Calculated properties

| Formula | Symmetry | System | Method | Remark | Result |
|---|---|---|---|---|---|
| Zn5Se3Te2 | R3m, No. 160 | (11-20) face, 6.2 Å film | vdW-DF | - | ionization potential 5.47 eV |
| Hf2PtS6 | P-3m1 | As substituting for S (site 3 of 3), 1 in 24 | optB86b-vdW | - | calculated energy separation between the highest filled and lowest empty states 0.000 eV |
| Ag2GeS3 | Cc | (010) surface, 6.0 Å film | DFT-r2SCAN | - | conduction band minimum below the vacuum level 4.57 eV |
| Ta4NbW | P4/mmm | (110) surface, 6.9 Å film | DFT-r2SCAN | - | average nearest-neighbor distance ⟨dNN⟩ 2.754 Å; height difference between the highest and lowest nuclei in the film 4.707 Å; shortest interatomic distance 2.712 Å |
| AcAt3 | - | (0001)-oriented slab, about 12 Å thick, with I for the outermost At | sX-LDA | - | ionization potential 6.22 eV |
| post-titanite CaGe2O5 | - | Au_Ge center (6-fold site), 1 in 8 | DFT-HSE06 | - | length of lattice vector a 7.396 Å; unit cell dimension b 8.302 Å; c-axis length 5.820 Å; ⟨dNN⟩ (dopant site, 6-fold coordination) 2.059 Å; relative change in mean atomic volume 2.855 % |
| Pt2PdCu3 | P4/mmm, No. 123 | neutral Pd_Cu center (next to 4 Cu and 8 Pt), 54-atom cell, from the pure elements | MACE-MPA-0 (machine-learned potential) | - | formation enthalpy 0.32 eV |
| ZrSe2 | P63mc, No. 186 | ultrathin sheet, 3 layers | r2SCAN+rVV10 | - | cleavage energy Ecl 0.29 J m-2 |
| Mg2Ga | P63/mmc, No. 194 | In_Mg center, 1 in 36 | DFT-PBEsol | - | density of states within about 0.4 eV of the Fermi energy 0.387 states/eV per atom |
| chalcopyrite ZnSnP2 | - | Mg_Zn center, 1 in 8 | DFT-r2SCAN | doubtful | substitution energy E_sub -0.45 eV |
| Sn5PbSiO8 | P-4m2 | middle pair | DFT-r2SCAN | doubtful: the cells may differ in a second way, such as a distortion that only some of them made, so their differences needn't come from the stated change | pair interaction energy (negative = attractive) 0.050 eV |
| Nb12Ga6BC5 | P-31m, No. 162 | - | DFT-PBEsol | - | V/N 14.2 Å3/atom |